Computed values

PBEsol+DMFT gives carbon incorporated on the nitrogen sublattice (site 2 of 3) in niobium vanadium nitride Nb<sub>4</sub>VN<sub>5</sub> in No. 187 (substituted fraction x = 1/20) a max. long-lived d moment (PM state) of 0.124 μ_B and a highest instantaneous on-site magnetic moment of the d electrons of 1.690 μ_B.
HSE06+D3 predicts that As2OS2 in P1 has a theoretical direct band gap of 2.186 eV and a hole conductivity effective mass (directional harmonic mean) of 0.632 m_0.
DFT-r2SCAN gives the W-Pt compound WPt<sub>5</sub> in No. 155 a unit-cell edge length a of 4.815 angstrom and a c-axis length of 13.66 angstrom.
r2SCAN+SOC gives a (110) slab of Zr-Ti-Ir compound Zr<sub>5</sub>Ti<sub>4</sub>Ir<sub>4</sub> in No. 87 (7.5 Å slab) a density of electronic states g(E) within roughly 0.2 eV on either side of the Fermi level of 1.115 states/eV per atom.
optB88-vdW gives a (110) slab of Ca-Y-Pt compound CaYPt<sub>2</sub> in No. 225 (12.1 Å slab) (remark: doubtful) a density of electronic states g(E) within roughly 0.2 eV on either side of the Fermi level of 0.556 states/eV per atom.
MACE-MPA-0 (machine-learned potential) predicts that the Ni-Au-Bi compound NiAuBi<sub>3</sub> in No. 11 has an average volume per atom of 25.6 Å³ per atom.
PET-OMat-S (machine-learned potential) predicts that NbMnIrAl in F-43m (remark: without LO-TO splitting) has a maximum zone-center phonon frequency (no LO-TO splitting) of 304 cm^-1.
DFT-HSE06 gives a (010) surface slab of Au-Cu compound Au<sub>5</sub>Cu (thickness ≈ 8 Å, indexed as {11-20} in the underlying hexagonal cell) a density of electronic states g(E) within roughly 0.2 eV on either side of the Fermi level of 0.274 states/eV per atom.
DFT-PBEsol predicts that a (11-20) slab of Ca-Hg compound CaHg<sub>2</sub> in No. 191 (9.8 Å slab) has a workfunction of 3.87 eV.
WC predicts that SiGeO4 in Cmmm has a theoretical largest energy gap near the Fermi level of 3.142 eV and a theoretical HOMO-LUMO energy gap ΔE<sub>HL</sub> of 3.142 eV.
DFT-PBEsol gives Zn<sub>3</sub>SiGe<sub>2</sub>P<sub>6</sub> in No. 5 a formation energy of -0.22 eV atom⁻¹.
PET-MAD-S 1.6 (machine-learned potential) predicts that a (110) slab of Hf-Au-Cu compound Hf<sub>2</sub>Au<sub>3</sub>Cu in No. 99 (9.8 Å slab) has a surface energy γ of 1.43 J/m2.
r2SCAN+D3(BJ)-ATM predicts that a neutral vanadium-on-hafnium antisite in Hf-V-Ga compound HfV<sub>2</sub>Ga<sub>4</sub> in No. 139 (28-atom host supercell) has a density of electronic states g(E) within roughly 0.4 eV on either side of the Fermi level of 0.455 states/eV per atom, a spin polarisation near the Fermi level of 7.85 %, a net magnetic moment of the simulation cell (spin only) of 1.657 μ_B and a highest spin moment of any atom of 2.308 μ_B.
PET-OMat-S (machine-learned potential) gives zinc incorporated on the gold sublattice (site 1 of 3) in lanthanum gold aluminum silicide La<sub>2</sub>Au<sub>4</sub>Al<sub>3</sub>Si in No. 115 (substituted fraction x = 1/16) an energy of substitution of 0.70 eV.
DFT-r2SCAN gives Al substituting for Sn in L12 Ni3Sn in Pm-3m (1 in 8) an energy of substitution of -0.91 eV.
SevenNet-0 (machine-learned potential) predicts that Ga<sub>3</sub>AlP<sub>2</sub>Sb<sub>2</sub> in No. 160 (remark: without LO-TO splitting) has a maximum zone-center phonon frequency (no LO-TO splitting) of 405 cm^-1.